Calculated properties

NTa (P-6m2, no. 187), WC-type phase, hydrostatically compressed to 8 GPa, then stretched along [2-1-10], other stresses kept at their preload values, stress and strain measured from the preloaded state; GGA-PBEsol (remark: not checked against measurements); ideal tensile strength σ_ideal at the first Cauchy stress maximum 68.5 GPa; engineering tensile strain at peak stress 23.7 %